* Ti2WB2 [P4/mbm], (301) surface: r²SCAN work function 4.03 eV
* Hf2Ni3P3 [Pnma], (102) surface, without spin polarization: r²SCAN work function 3.85 eV